DFT results

* monoclinic Cu10Ag4PtNi in Pm, #6, ε_[001] = +1.5%, uniaxial: SevenNet-l3i5 (machine-learned potential) volume 13.8 Å³/atom